{"formula": "ordered W0.125Mo0.875", "sg": "R-3m, #166", "xc": "HISS", "electronic density of states near the Fermi level (within about 0.4 eV) [states/eV per atom]": 0.398}
{"formula": "Al2C4NbTi5", "sg": "P3m1, #156", "xc": "r²SCAN+D3(BJ)", "electronic density of states near the Fermi level (within about 0.4 eV) [states/eV per atom]": 0.315}
{"formula": "hexagonal close-packed Ru", "case": "Ga_Ru, substituted fraction x = 1/36", "xc": "LDA", "electronic density of states near the Fermi level (within about 0.4 eV) [states/eV per atom]": 0.838}
{"formula": "AuBa6PdPt2", "sg": "R3, #146", "xc": "HSE06", "electronic density of states near the Fermi level (within about 0.4 eV) [states/eV per atom]": 0.529}
{"formula": "CaNiSi3", "sg": "I4mm, #107", "case": "V_Si^0 (4-fold site), 25-atom supercell", "xc": "HSE06", "electronic density of states near the Fermi level (within about 0.4 eV) [states/eV per atom]": 0.251}
{"formula": "Mg2Pd3Sc3", "sg": "P6_3/mcm, #193", "xc": "r²SCAN+SOC", "electronic density of states near the Fermi level (within about 0.4 eV) [states/eV per atom]": 0.717}
{"formula": "AuCu9Pt2", "sg": "P4/mmm, #123", "case": "V_Cu^0 (site 2 of 4), 48-atom supercell", "xc": "PBEsol", "electronic density of states near the Fermi level (within about 0.4 eV) [states/eV per atom]": 0.375}
{"formula": "MoS2TaTe2", "sg": "Pm, #6", "case": "Mo_i^0, 24-atom supercell", "xc": "OFR2", "remark": "doubtful: the cells may differ in a second way, such as a distortion that only some of them made, so their differences needn't come from the stated change", "electronic density of states near the Fermi level (within about 0.4 eV) [states/eV per atom]": 0.405}
{"formula": "In12Y19Zr", "sg": "C2, #5", "xc": "PBEsol", "electronic density of states near the Fermi level (within about 0.4 eV) [states/eV per atom]": 0.982}
{"formula": "GaNTi2 MAX phase", "case": "Ag_Ti, substituted fraction x = 1/16", "xc": "BEEF-vdW", "electronic density of states near the Fermi level (within about 0.4 eV) [states/eV per atom]": 0.423}
{"formula": "Ag4BiSn", "sg": "F-43m, #216", "xc": "HSE06", "electronic density of states near the Fermi level (within about 0.4 eV) [states/eV per atom]": 0.302}
{"formula": "Al3Ir", "sg": "P6_3/mmc, #194", "case": "Ga_Al (11-fold site), with 1.85% gallium", "xc": "HSE06", "electronic density of states near the Fermi level (within about 0.4 eV) [states/eV per atom]": 0.172}
{"formula": "P2TiW", "sg": "P-3m1, #164", "case": "Zr_W, substituted fraction x = 1/9", "xc": "AM05", "electronic density of states near the Fermi level (within about 0.4 eV) [states/eV per atom]": 0.514}
{"formula": "AlCa2Ge3Pd4", "sg": "P-4m2, #115", "case": "Pd_i^0, 30-atom supercell", "xc": "rev-vdW-DF2", "electronic density of states near the Fermi level (within about 0.4 eV) [states/eV per atom]": 0.476}
{"formula": "C3N2Zr5", "sg": "C2/m, #12", "case": "Mo_Zr (site 3 of 3), substituted fraction x = 1/15", "xc": "PBEsol", "electronic density of states near the Fermi level (within about 0.4 eV) [states/eV per atom]": 0.261}
{"formula": "HfZr4N5", "sg": "I4/mmm", "case": "Nb substituting for Zr (site 2 of 2), 25% Nb", "xc": "LDA (VWN)", "remark": "doubtful: the average over energy may be far from the value at the Fermi level itself, and can even change the other way", "electronic density of states near the Fermi level (within about 0.4 eV) [states/eV per atom]": 0.330}
{"formula": "CrIr3", "sg": "Pm-3m", "xc": "mTASK", "remark": "doubtful", "electronic density of states near the Fermi level (within about 0.4 eV) [states/eV per atom]": 0.673, "near-E_F spin polarization [%]": 27.67, "maximum spin magnetic moment on a single atom [Bohr magnetons]": 3.056}
{"formula": "C5Hf2Nb2Ti", "sg": "R3m, #160", "case": "Ta_Ti, substituted fraction x = 1/4", "xc": "HISS", "electronic density of states near the Fermi level (within about 0.4 eV) [states/eV per atom]": 0.213}
{"formula": "Au5SbSi", "sg": "P4/mmm, #123", "case": "V_Sb^0, 28-atom supercell", "xc": "WC", "electronic density of states near the Fermi level (within about 0.4 eV) [states/eV per atom]": 0.309}
{"formula": "Cr3Si-type AlNb3", "case": "W_Al, substituted fraction x = 1/8", "xc": "HSE06", "electronic density of states near the Fermi level (within about 0.4 eV) [states/eV per atom]": 0.891}
{"formula": "Ag5CuSb2Sn2", "sg": "Pm, #6", "xc": "PBEsol", "electronic density of states near the Fermi level (within about 0.4 eV) [states/eV per atom]": 0.378, "highest Γ-point phonon frequency of the simulation cell [cm^-1]": 164.7, "ΔH_mix relative to Ag3SnSb (P21/m) and Cu3SnSb (P21/m) [meV atom⁻¹]": 5.796}
{"formula": "Fe4ScTa", "sg": "F-43m, #216", "case": "N_i^0, 24-atom supercell", "xc": "BEEF-vdW", "electronic density of states near the Fermi level (within about 0.4 eV) [states/eV per atom]": 0.880, "near-E_F spin polarization [%]": -15.85, "total magnetic moment per cell [Bohr magnetons]": 24.67, "maximum spin magnetic moment on a single atom [Bohr magnetons]": 2.021}
{"formula": "Ba3Zn4Si4", "sg": "C2/m", "case": "Al substituting for Zn (4-fold site), 1 in 12", "xc": "r²SCAN", "electronic density of states near the Fermi level (within about 0.4 eV) [states/eV per atom]": 0.306}
{"formula": "NTi4", "sg": "Cmmm, #65", "xc": "HSE06", "electronic density of states near the Fermi level (within about 0.4 eV) [states/eV per atom]": 0.392}
{"formula": "LaO2", "sg": "P-1", "xc": "PBEsol", "electronic density of states near the Fermi level (within about 0.4 eV) [states/eV per atom]": 0.732}
{"formula": "A15 AlMo3", "sg": "Pm-3n, #223", "case": "Co_Mo, with 8.33% cobalt", "xc": "TM", "electronic density of states near the Fermi level (within about 0.4 eV) [states/eV per atom]": 0.599}
{"formula": "LaNiRuGe2", "sg": "I-4m2", "case": "neutral Ni-on-Ru antisite, 25-atom cell", "xc": "r²SCAN", "electronic density of states near the Fermi level (within about 0.4 eV) [states/eV per atom]": 0.639}
{"formula": "PtRh3Ru8", "sg": "C2, #5", "case": "two widely spaced dopants", "xc": "rev-vdW-DF2", "electronic density of states near the Fermi level (within about 0.4 eV) [states/eV per atom]": 1.026}
{"formula": "Al2Ga19Ir6Sc3", "sg": "P1, #1", "case": "intermediate defect pair", "xc": "r²SCAN", "electronic density of states near the Fermi level (within about 0.4 eV) [states/eV per atom]": 0.398}
{"formula": "Ba2Ga3Al4Ge", "sg": "P-4m2", "xc": "HSE06", "electronic density of states near the Fermi level (within about 0.4 eV) [states/eV per atom]": 0.216}
{"formula": "HfNi2Si2", "sg": "I4/mmm, #139", "xc": "LDA", "electronic density of states near the Fermi level (within about 0.4 eV) [states/eV per atom]": 0.535}
{"formula": "C2InMgZr4", "sg": "P-6m2, #187", "case": "Zn_In, substituted fraction x = 1/4", "xc": "HSE06", "electronic density of states near the Fermi level (within about 0.4 eV) [states/eV per atom]": 0.441}